| crystal | symmetry | system | theory | remark | result | experiment |
|---|---|---|---|---|---|---|
| NbSi₂ | #180 | C interstitial, in equilibrium with CH₄ and H₂ at 1 bar each, compound phases excluded | r²SCAN+rVV10 on rescaled r²SCAN geometries | not checked against measurements | common logarithm of the equilibrium C-to-host atom ratio in solid solution at 100 °C -43.5; common logarithm of the equilibrium C-to-host atom ratio in solid solution at 400 °C -21.8; common logarithm of the equilibrium C-to-host atom ratio in solid solution at 800 °C -11.6 | - |
| Ti(HN(CH3)2)(N(CH3)2)Cp(NH) adsorbed on N/Ti-terminated TiN(100) | - | - | RPBE//rev-vdW-DF2 | the same calculation in rev-vdW-DF2 missed its lab check; some starts fell apart, so it may be short-lived | formation energy (reference phases: Ti(s), CH₄(g), NH₃(g), H₂(g)) 10.34 eV | - |
| amorphous Ga-Zn mixed oxide with a molar Ga-to-Zn ratio of 1:5 | - | O atom (bonded to 3 Zn; 2.68 Å from the defect) at interstitial H (charge -1; as H on metal; nearest metals Zn at 1.7 Å, Ga at 1.8 Å, Zn at 2.2 Å, Zn at 3.0 Å and Zn at 3.1 Å) | LAK on r²SCAN geometries | such values missed their lab check; a learned potential made the glass; usually not the lowest form at this charge | ¹⁷O quadrupole coupling constant (C_Q) 5.47 MHz | - |
| the aqueous cleavage of the Si-O bond of SiH(OSiH3)2-OSiH3 (a cluster model of hydrogen silsesquioxane) by HF2⁻ | - | 3 further explicit waters, etchant at 1 mol/L, associative path | LC-ωPBE-D3(BJ)/SMD//B3LYP-D4 | this method missed its lab check | relative free energy of the product complex (PC) at 25 °C, with the sum of the isolated reactants set to zero 22.3 kJ mol⁻¹ | - |
| HfO2 | Pca21 | Mg on Hf's site next to Ti on Hf's site, charge -1, spin 1/2, about C1 symmetry, nucleus: Ti with 7 O at 1.78 to 2.52 Å, part of the defect, 3.53 Å from the atom with the most spin | PBEsol on HSE06 geometries | this charge is never the stable one; the electron may be partly the host's own | Voronoi spin population of the atom -0.001 electrons | - |
| LaF3(0001) | - | ligand transfer F* + Ga(CH3)3 → CH3* + GaF(CH3)2, which hands CH3 to a top La atom (originally bonded to 9 F), 1.33 nm² cell | ωB97M-V//r²SCAN+rVV10 | r2SCAN+rVV10 missed its lab check on barriers; a higher saddle may lie on the way; a lower path may exist; the ligand ends on another atom | max_(i<j) (Ej − Ei) along the reaction path, including desorption 2.73 eV | - |
| hexagonal La2O3 | P-3m1 | Al on La's site next to Zr on La's site, charge 0, spin 1/2, about Cs symmetry, nucleus: Al with 4 O at 1.78 to 1.84 Å, 1 Zr at 3.12 Å and 2 La at 3.23 Å, part of the defect, 3.12 Å from the atom with the most spin | HSE06 hybrid DFT | this charge is never the stable one; the isotropic part lacks core polarization | principal ²⁷Al hyperfine coupling of smallest magnitude 42.9 MHz; principal ²⁷Al hyperfine coupling of second-largest magnitude 43.5 MHz; largest-magnitude principal value of the ²⁷Al hyperfine tensor 45.1 MHz | - |
| HfC | Fm-3m | Ir migration by the vacancy mechanism, on C's site, paired with a vacancy of C | RPBE on r²SCAN geometries | not checked against measurements; activation energies built on it missed their lab check | migration energy for three-dimensional diffusion 3.09 eV; highest transition-state energy among the impurity hops, referenced to the ground-state impurity–vacancy complex 1.29 eV | - |
| Ni(501) surface | #225 | unreconstructed (100) vicinal | DFT (PBEsol) | not checked against measurements | surface formation energy 2.79 J/m² | Ni (Fm-3m): mean surface energy 1.94 J/m² (at melting point, in vacuum, zero creep) |
| (111)-oriented germanium in which every top surface atom carries one H atom | - | etch step (*Ge)SiF3 + HF(g) + H2O(g) → *GeH + H2O(g) + SiF4(g) (HF breaking the last Si-Ge back bond, with H2O as the proton's relay), 1.25 nm² slab model | HSE06-D3(BJ)//r²SCAN+rVV10 | its k-points omit Γ, so the gap may be too wide | computed pre-reaction bandgap of the thin slab with surface states 1.82 eV; highest occupied orbital energy of the initial slab on the absolute vacuum scale -5.27 eV; lowest unoccupied orbital energy of the initial slab on the absolute vacuum scale -3.45 eV | - |
| 4H-SiC:Te (P63mc, 0.781% of C sites, [Te] = 3.8×10²⁰ cm⁻³) | - | neutral periodic dopants at a hexagonal site (4 Si neighbours), undoped r2SCAN lattice, m site symmetry, no spin-orbit | r2SCAN meta-GGA | not checked against measurements; another form is close in energy, and other methods may prefer it | computed mean energy of the second-lowest impurity band in the gap relative to the VBM 2.03 eV; computed minimum energy of the second-lowest defect band within the gap, measured from the valence-band edge 1.78 eV; computed top of the second-lowest impurity band in the band gap, measured from the valence band maximum 2.16 eV; fraction of states filled in the second-lowest impurity band in the band gap 100 %; Te character of the second-lowest impurity band in the band gap 5 %; Te-neighbor share of the second-lowest in-gap impurity band 24 % | - |
| amorphous 4:1:1 indium-gallium-zinc oxide | - | O atom (bonded to 3 In at 2.00 to 2.15 Å), pristine, quenched model 7 | LAK on r²SCAN geometries | such values missed their lab check; a learned potential made the glass | ¹⁷O quadrupole coupling constant (C_Q) 3.46 MHz | - |
| the gas-phase protolysis NiCl2 + HI → NiClI + HCl | - | - | CCSD(T)//ωB97X-D3(BJ) | the same calculation in ωB97M-V missed its lab check on transition metals' reaction enthalpies | reaction enthalpy ΔHr (298 K) -18.5 kJ mol⁻¹ | - |
| wurtzite AlN | P63mc | Hf on Al's site next to Zr on Al's site, charge -1, spin 1/2, about Cs symmetry, nucleus: Hf with 5 N at 2.08 to 2.86 Å, part of the defect, 2.78 Å from the atom with the most spin | r²SCAN on HSE06 geometries | hardly checked against measurements for such a metal; the isotropic part lacks core polarization | isotropic component of the ¹⁷⁷Hf hyperfine tensor 42.4 MHz; dipolar ¹⁷⁷Hf hyperfine coupling constant T (A∥ = a_iso + 2T) 12.7 MHz | - |
| InP | - | Ni interstitial, q = +1, S = 1/2, no scattering by free electrons or holes | PBEsol (partly with r²SCAN force constants) + T-matrix and Boltzmann transport | the same calculation in r2SCAN missed its lab check on dopants that give free carriers; the defect's scattering is probably a little low; leaves out scattering by the defect's spin or reorientation; from a small supercell, whose images affect the defect strongly; sensitive to a small gap between the defect's levels | lattice thermal conductivity at 300 K for a defect concentration of 1 × 10¹⁷ cm⁻³ 50.9 W/(m·K); lattice thermal conductivity κL (300 K, 1e18 defects/cm³) 48.9 W/(m·K); phonon thermal conductivity at 300 K and a defect density of 1 × 10¹⁹ cm⁻³ 37.9 W/(m·K); κ_latt(300 K) at a defect concentration of 1×10²⁰ cm⁻³ 20.0 W/(m·K); lattice thermal conductivity (LTC) with 1 × 10^21 defects/cm^3 at T = 300 K 9.47 W/(m·K) | - |
| bare W(110) surface | - | reaction Me* → CH2* + H* (ligand's decomposition on a metal; following CH4 → Me* + H), lateral cell area of 1.13 nm² | rev-vdW-DF2//r²SCAN+rVV10 | not checked against measurements | reaction energy (ΔE_rxn) -0.29 eV; reaction energy to the product at the most stable site found -0.40 eV | - |
| inverse spinel Zn₂SnO₄ | #91 | Co interstitial | r²SCAN with HSE06 band edges | a lower state may be missing; a further charge may be stable | lowest thermodynamically stable charge state 0.00 e | - |
| ZnS | #186 | cleavage fracture on (101̄0) planes, wurtzite, cleaved across the 2.20 Å interlayer spacing, mixed Zn/S termination on both faces | PBEsol on rescaled r²SCAN geometries | not checked against measurements | relaxed cleavage energy (sum over both faces, 1×1 cell) 0.955 J/m²; rigid decohesion energy (sum over both surfaces, no relaxation) 1.713 J/m²; peak cohesive stress in unrelaxed cleavage, approximated by the stress at r2SCAN's peak-stress opening 13.2 GPa | - |
| Pd₂Si | #189 | Re interstitial | r2SCAN meta-GGA | not checked against measurements; it pushes an atom of Pd off its site | Re defect formation energy (reference: elemental bulk Re) 2.40 eV | - |
| the reaction MoO2Cl2* → MoO2Cl* + Cl* on Si-terminated Mo3Si(110) precovered with 7.4 Cl per nm² | - | 1.35 nm² cell | rev-vdW-DF2 | the barrier may be too high, as the path starts above the reactants' lowest state; the layer rearranges into a higher form than its reference, and a lower one may exist; the saddle is mainly another motion than the bond's breaking | transition-state Mo–Cl bond length for the bond being broken 2.38 Å; modulus of the imaginary harmonic frequency of the transition structure on a rigid slab 50 cm^-1; net Bader charge on the adsorbate in the activated complex -2.38 e; ZPE correction to the forward barrier -0.02 eV | - |
| reaction Sn(OH)₃-OSn(OH)₂CH₃ + H₃PO₄ (aqueous Sn–O cleavage, tin-oxo resist cluster model) | - | 3 extra explicit H2O, [etchant] = 1 M, incoming ligand coordinates to the metal first | LC-ωPBE-D3(BJ)/SMD//B3LYP-D4 | this method missed its lab check; includes the metal's uptake of water; the metal may hold too few waters; forms with a further bridge, which can be much lower, were left out | complexation free energy at 25 °C (reactant complex minus separated reactants) -60.7 kJ mol⁻¹; ΔG‡(TS1) vs. separated reactants (Sn–O formation, 25 °C) -31.8 kJ mol⁻¹; relative free energy of the product complex (PC) at 25 °C, with the sum of the isolated reactants set to zero -80.1 kJ mol⁻¹ | - |
| the reaction Al(N(CH3)2)(Cp)* → Al(Cp)* + N(CH3)2* on Al/Cu-terminated η2-CuAl(001) (axes b < c < a) | - | - | r²SCAN+rVV10//rev-vdW-DF2 | the same calculation in rev-vdW-DF2 missed its lab check; no saddle was found on the path | ΔE_max of the proposed path vs. adsorbed reactant 0.84 eV | - |
| amorphous Ga-Zn oxide (Ga:Zn = 1:2) | - | O atom (bonded to 1 Ga and 3 Zn; 3.79 Å from the defect) at an O vacancy (charge 0; the missing O was bonded to 1 Ga and 3 Zn; nearest metals Zn at 1.4 Å, Zn at 1.8 Å, Zn at 1.8 Å, Ga at 3.2 Å and Zn at 3.2 Å) | r2SCAN meta-GGA | not checked against measurements; a learned potential made the glass; includes a lasting rearrangement of the glass; with the core hole its sign may differ | initial-state O 1s core-level shift (CLS) from the mean O binding energy in the defect-free film -0.02 eV; O 1s BE shift (initial state only, same atom, defective minus pristine) -0.16 eV | - |
| 3-atom Nb cluster on bare C54-TiSi₂(001) | - | lowest energy found, reactions with the surface allowed | r²SCAN+rVV10 | may include a change of the surface itself; it reacts with the surface, and a lower structure may well be missing; the thin slab distorts; the surface is metastable, as it has a lower form | shortest intracluster Nb–Nb distance 3.31 Å; closest contact with a surface Si atom 2.41 Å; cluster charge by Bader (QTAIM) partitioning 1.82 e; μ_spin(cluster), Hirshfeld 0.0 μ_B; adhesion energy from a single-point free-cluster reference at the supported geometry (positive if bound) 18.89 eV | - |
| tetragonal SrTiO₃ | - | substitutional Mo on the Ti site, charge 0, spin 1, about C4h symmetry, nucleus: Ti with 6 O at 1.93 to 2.00 Å, 3.93 Å from the atom with the most spin, mean of 4 alike | DD-PBE0 on HSE06 geometries | some of the distortion may be the host's own | Voronoi spin population of the atom 0.038 electrons | - |
| reaction MoO2(acac)2* → MoO(acac)2* + O* on Mo(110) precovered with 1.1 acac per nm² | - | 1.75 nm² cell, acac: acetylacetonate | harmonic transition-state theory on RPBE//rev-vdW-DF2 | the saddle has no imaginary mode on a rigid slab; the search may have missed a lower arrangement of the layer; may be too fast, as any rise to the separated fragments isn't counted | log10 of the reactive uptake coefficient at 300 °C, excluding site blocking by the layer 0.0 | - |
| interstitial Si near the interface of HfO2/SiO2 on Si(001) | - | 1.3 Å into the amorphous HfO2 from interface 2, the first interface of SiO2 with HfO2, bonded to 1 Hf + 3 O at charge +2, bonded to 3 O + 1 Si at charge 0, Fermi level at the VBM of Si, against Si | HISS | one site in one model; includes a wider rearrangement of the stack; its depth differs with its charge; not checked against measurements | ΔHf (q = +2) 0.14 eV; ΔHf (q = +1) 1.34 eV | - |
| Ag₃Sn | #59 | D0a, axes ordered b < c < a, shear system (010)[001] with the remaining five stress components relaxed | r2SCAN meta-GGA | - | length of the most stretched Ag–Sn bond at 10.5% shear strain 3.244 Å; length of the most stretched Ag–Sn bond at 12.2% shear strain 3.306 Å; length of the most stretched Ag–Sn bond at 14% shear strain 3.381 Å | - |
| third intermediate in the aqueous cleavage of the Si-O bond of Si(NH2)3-OSiH3 (a cluster model of silicon oxynitride) by F⁻ with NH4⁺ | - | 3 further explicit waters, etchant at 1 mol/L, its parts already together, associative path; at this point: adduct | ωB97M-V/SMD//B3LYP-D4 | - | WBI(Si–O_leaving) 0.57; IAO net charge q(Si) of the central atom 1.79 e; IAO partial charge of the leaving oxygen atom -1.04 e; Wiberg bond index of the newly formed Si–F bond 0.47 | - |
| Cu | #225 | (100) cleavage with Ge replacing Cu atoms at the fracture plane, 3.92 Ge atoms/nm² (1 per 4 primitive surface cells), charge-neutral supercell, cleaved between atomic layers 1.79 Å apart | r²SCAN+rVV10 on r²SCAN geometries | not checked against measurements | W_sep(with Ge) − W_sep(pure) per Ge atom for rigid cleavage -0.72 eV; peak cohesive stress in unrelaxed cleavage, approximated by the stress at r2SCAN's peak-stress opening 22.5 GPa; relative change in cohesive strength vs. the pure crystal (estimated at the r2SCAN peak-stress separation) -11.0 % | - |
| Si₂N₂O | #36 | B-O pair (B_Si–O_N), charge -1, spin 1/2, about C1 symmetry, nucleus: N with 1 B at 1.54 Å and 2 Si at 1.69 to 1.71 Å, 1.54 Å from the atom with the most spin | PBEsol on HSE06 geometries | this charge is never the stable one | ¹⁴N Fermi contact hyperfine constant 51.6 MHz; ¹⁴N dipolar HFCC A_dip (A∥ = A_iso + 2A_dip) 2.21 MHz; ¹⁴N nuclear quadrupole coupling constant -2.07 MHz; Voronoi spin population of the atom 0.062 electrons | - |
| rhodium cluster (5 atoms) on SiO₂ (α-cristobalite, (101) surface, 4.9 NH₂ per nm²) | - | most stable configuration found, no reaction with the surface | rev-vdW-DF2 | the same calculation in r2SCAN+rVV10 missed its lab check; the surface is metastable, as it has a lower form | cluster binding energy per atom vs. separated adatoms on the surface (positive = bound) 1.08 eV; formation energy per metal atom (reference: bulk metal) 2.56 eV; per-atom atomisation energy of the adsorbed cluster into gas-phase atoms, leaving the clean slab 3.55 eV | - |